First-principles data

VW6O12 (space group R-3) was studied in r2SCAN meta-GGA, where its calculated bandgap equals 0.62 eV.

bixbyite Lu2O3 (temperature: 300) was studied in r2SCAN meta-GGA, where its lattice thermal conductivity κL in the c direction at room temperature from the phonon BTE with the r2SCAN functional equals 13.80 W m-1 K-1. When Lu2O3 (Ia-3) is measured, the thermal conductivity is 12.6 W/(m K) (single crystal, undoped).

Within r2SCAN+rVV10, GeSe (space group Cmcm) is found to have an enthalpy of formation of -0.21 eV/atom. Experimentally, GeSe (Pnma) has a formation enthalpy of -50.3 kJ/mol (298.15 K).

CsSb(SO4)2(01-12) surface (space group P-3) was studied in r2SCAN+rVV10, where its surface energy γ equals 0.18 J/m^2.